## W5MoN6 (space group P-6m2)
MS2 results
DOS within ~0.4 eV of E<sub>F</sub>: 0.512 states/eV per atom

## orthorhombic LaMn<sub>4</sub>C (space group Amm2, orthorhombic)
DFT (PBE) results
lattice parameter along the a axis: 6.915 Å
b-axis lattice constant: 9.052 Å
lattice parameter c: 5.383 Å

## Ti8Si5Ge3 (space group P2/m), +4.5% biaxial strain in the (001) plane
DFT (PBEsol) results
DOS within ~0.4 eV of E<sub>F</sub>: 0.599 states/eV per atom
E(ε) − E(0): 23.44 meV atom⁻¹
half-trace of the in-plane stress tensor (compression negative): 4.826 GPa

## tetragonal ordered Cd<sub>0.5</sub>Zn<sub>2.5</sub>Sb<sub>2</sub> (space group P-42m, tetragonal)
DFT-LDA results
cell volume per atom: 25 Å³ per atom

## rock-salt TlBr (space group Fm-3m), +2.4% uniaxial strain along [001], other dimensions held
PET-OMAD-S (machine-learned potential) results
E(ε) − E(0): 2.777 meV atom⁻¹
σ<sub>uniaxial</sub> (tensile > 0): 0.978 GPa

## monoclinic In<sub>6</sub>N<sub>5</sub>Sb (space group Cm, monoclinic)
PET-MAD-S 1.6 (machine-learned potential) results
ΔE<sub>f</sub>: 0.1 eV/atom

## rhombohedral In<sub>7</sub>P<sub>5</sub>As<sub>2</sub> (space group R3m, rhombohedral)
MACE-MPA-0 (machine-learned potential) results
Hill-averaged shear modulus G<sub>H</sub>: 25.94 GPa
E<sub>Hill</sub>: 68.57 GPa
stiffness matrix element C11: 105.3 GPa
stiffness matrix element C12: 46.80 GPa
stiffness matrix element C13: 39.79 GPa
stiffness matrix element C33: 112.9 GPa

## monoclinic Cd<sub>3</sub>SiGe<sub>2</sub>N<sub>6</sub> (space group C2/m, monoclinic)
DFT (PBEsol) results
cell volume per atom: 11 Å³ per atom